Computed values

GeMoO5 (Cmcm) by r2SCAN+U => E_f -1.75 eV atom⁻¹
Sr26SiO27 (R3m) by DFT (r2SCAN) => E_f -2.90 eV atom⁻¹